Simulation summary

We ran PET-OMAD-S (machine-learned potential) on the (010) V3W2Mo3 surface (space group #71) (6.5 Å film) and found that its γ_surf is 3.07 J/m^2.